| Crystal | Space group | System | Functional | Remark | Result | lab value |
|---|---|---|---|---|---|---|
| NbSiC2 | P3m1 | - | DFT-PBE | - | crystal density 4.874 g/cm³; mean nearest-neighbour distance 1.972 angstrom; cell length a 3.221 angstrom; unit-cell edge length c 16.49 angstrom; ⟨d$_{NN}$⟩ (Nb site, 4-fold coordination) 2.073 angstrom | - |
| hexagonal InScO$_{3}$ | P6$_{3}$/mmc | - | GW (G0W0@PBE) | - | calculated band-gap energy 3.35 eV | - |
| hexagonal CO$_{2}$ | P6$_{4}$22 | - | DFT-r2SCAN | - | cell length a 4.255 angstrom; unit-cell edge length c 4.635 angstrom; crystal density 3.017 g/cm³; mean nearest-neighbour distance 1.387 angstrom; minimum C–neighbor distance d$_{min}$ 1.387 angstrom | CO2 (solid, Pa-3): density 1.627 g/cm³ (143 K) |
| trigonal AgHgBrI | P3m1 | - | PBE+D3(BJ) | - | V/N 29.5 Å³/atom | - |
| tetragonal TiYKO$_{4}$ | P4/nmm | - | MACE-MPA-0 (machine-learned potential) | - | V/N 13.9 Å³/atom | - |
| cubic perovskite PbBaO$_{3}$ | - | - | DFT-PBE | - | density of electronic states g(E) within roughly 0.2 eV on either side of the Fermi level 0.123 states/eV per atom | - |
| monoclinic Sn$_{3}$ZrS$_{8}$ | C2/m | - | optB88-vdW | - | V/N 23.5 Å³/atom | - |
| orthorhombic PdPtSi$_{2}$ | Pmn2$_{1}$ | at 12 GPa | DFT-r2SCAN | - | cell length a 3.461 angstrom; cell length b 5.492 angstrom; unit-cell edge length c 5.934 angstrom; crystal density 10.53 g/cm³; mean nearest-neighbour distance 2.404 angstrom; smallest first-neighbour distance of palladium 2.397 angstrom | - |
| HfO2 | P42/nmc | - | DFT-PBEsol | doubtful | static relative permittivity 61.5 | HfO2 (phase not stated): static permittivity 25 (gate dielectric) |
| GaS | - | two-dimensional crystal | DFT-PBE | - | mean nearest-neighbour distance 2.358 angstrom; distance between the outermost atomic planes 4.644 angstrom; cell length a 3.625 angstrom; ⟨d$_{NN}$⟩ (S site, 3-fold coordination) 2.358 angstrom | - |
| cubic WTi | Pm$\bar{3}$m | -1.2% uniaxial strain along [111] | DFT-PBE | - | cell length a 3.175 angstrom; crystal density 12.02 g/cm³; mean nearest-neighbour distance 2.719 angstrom; smallest first-neighbour distance of tungsten 2.719 angstrom; longest W–X distance (X = first-shell neighbor) 2.760 angstrom; average Poisson strain 0.456 % | - |
| tetragonal Ru$_{2}$PbBaO$_{6}$ | I$\bar{4}$2m | - | DFT-PBE | - | V/N 13.0 Å³/atom | - |
| monoclinic NiPtGeSi | Pm | -2.4% biaxial strain in the (001) plane | DFT-PBE | - | density of electronic states g(E) within roughly 0.2 eV on either side of the Fermi level 0.383 states/eV per atom; energy difference ΔE with respect to the unstrained lattice 12.84 meV/atom; avg. in-plane stress (+ = tension) -5.968 GPa | - |
| monoclinic SnZrSr$_{2}$O$_{6}$ | C2/m | - | DFT-PBE | - | smallest first-neighbour distance of tin 2.086 angstrom; longest Sn–X distance (X = first-shell neighbor) 2.093 angstrom | - |
| Sr2HfNbO6 | P4/mmm | - | DFT-PBEsol | - | lowest optical phonon frequency at Γ (imaginary shown as negative) 43.76 cm^-1 | - |
| rhombohedral Na$_{2}$HCl | R$\bar{3}$m | -0.5% biaxial strain in the (10-10) plane | PBEsol+D3(BJ) | - | energy difference ΔE with respect to the unstrained lattice 0.141 meV/atom; avg. in-plane stress (+ = tension) -0.250 GPa | - |